formula  symmetry  method  result
BaCa2Ge3O9  P-1, #2  r²SCAN  average QTAIM charge of Ba 1.65 e; average QTAIM charge of Ca 1.64 e; average QTAIM charge of Ge 2.41 e; average QTAIM charge of O -1.35 e
Cs4Np3O10  I4/mmm, #139  r²SCAN  volume 18.4 Å3/atom
FeSn(PO4)2  P21/m, #11  r2SCAN+U  magnetic moment per atom 0.00 μB per atom
Cs2CaYbAs2  P-4m2  r2SCAN+rVV10  real dielectric function ε_1(633 nm) 7.0; imaginary dielectric function ε_2(633 nm) 0.53